Calculated properties

Q: What does PBE0-1/3 give for In2Ga4SeS5 (space group Cm)?
A: The calculated bandgap energy is 3.23 eV.

Task: estimate the PBEsol result for a (11-20) surface slab of YHf2N3 (about 10 Å thick (on the ordered crystal's own axes), with La for the outermost Y).
Answer: D(E) averaged from about 0.2 eV below to about 0.2 eV above E_F 0.441 states/eV per atom

Q: What does HSEsol give for the (110) surface of V2Cr2GaSe8 (space group Imm2) (5.0 Å film)?
A: The calculated bandgap energy is 0.81 eV.

Q: What does HSE06 give for Sb(P) in Ti4CP2N (space group P-3m1) (1 in 8)?
A: The substitutional energy is 2.44 eV.

Q: What does r2SCAN+D3(BJ)-ATM give for an atomically thin sheet of ScAgP2Se6 (space group P-31c) (4 layers)?
A: The CBM depth below vacuum is 4.07 eV.

Task: estimate the r2SCAN result for neutral Ti(Ta) (site 2 of 4) in Ta5Ti3C8 (space group C222) (32-atom cell).
Answer: D(E) averaged from about 0.4 eV below to about 0.4 eV above E_F 0.284 states/eV per atom

Task: estimate the rev-vdW-DF2 result for an atomically thin sheet of AuGaTe2 (space group Ibam) (2 layers).
Answer: conduction-band effective mass 0.13 mₑ

Q: What does PBEsol give for neutral V(Cu) (next to 8 Cu and 4 Pt) in FePtCu2 (space group P4mm) (32-atom cell)?
A: The average outward relaxation of the first-neighbor shell around the defect is -0.023 Å and the maximum change in position of a host atom is 0.050 Å.

Q: What does r2SCAN+rVV10 give for an atomically thin sheet of Bi2Se2Te (space group R3m) (1 layer) (remark: doubtful)?
A: The CBM depth below vacuum is 4.46 eV.

Q: What does r2SCAN give for the (10-11) surface of Pd2AuSn4 (space group R-3m) (11.2 Å film) (remark: doubtful)?
A: The E_vac − E_F is 4.40 eV.

Task: estimate the SevenNet-0 (machine-learned potential) result for V3Ru2Fe2 (space group R-3m).
Answer: bulk modulus 216 GPa

Task: estimate the HSE12 result for the (11-20) surface of La2PtAl (space group R3m) (6.8 Å film).
Answer: calculated bandgap energy 0.00 eV

Q: What does PBEsol give for the (110) surface of CaAg2TeSe4 (space group Imma) (11.3 Å film)?
A: The D(E) averaged from about 0.2 eV below to about 0.2 eV above E_F is 0.425 states/eV per atom.

Task: estimate the r2SCAN result for Cl(S) in ZrS (zirconium monosulfide) (space group P4/nmm) (1 in 16).
Answer: substitutional energy 1.46 eV

Task: estimate the r2SCAN result for neutral Sn(Te) (site 3 of 4) in Sn2GeSeTe2 (space group P3m1) (48-atom cell, from the pure elements) (remark: doubtful).
Answer: ΔE_f 1.50 eV

Task: estimate the PET-OMat-S (machine-learned potential) result for Co3NiCu4 (space group Fmm2).
Answer: S-wave velocity of the polycrystalline material 2.496 km s⁻¹ and elastic-constant Debye temperature T_D 371.6 K